DFT results

[MS2] hexagonal MoP, phosphorus-site sulfur, 25% S: density of states within about 0.4 eV of the Fermi energy = 0.384 states/eV per atom
[DFT-r2SCAN] HfZrN2 (hafnium zirconium nitride) (R-3m), zirconium-site lead, 1 in 7: density of states within about 0.4 eV of the Fermi energy = 0.268 states/eV per atom
[DFT-PBE] YScCo4B4 (P4/mmm), Zr substituting for Y, 1 in 4: density of states within about 0.4 eV of the Fermi energy = 0.472 states/eV per atom
[DFT-PBE] Fe-Pt-Co-Ni compound Fe2Pt8CoNi5 (I-42m): density of states within about 0.4 eV of the Fermi energy = 1.068 states/eV per atom, spin polarisation near the Fermi level = -31.79 %, maximum site-projected spin moment = 2.994 μ_B, ΔE_mix vs. P-4m2 FePt4Ni3 and P-4m2 FePt4Co3 = -3.021 meV per atom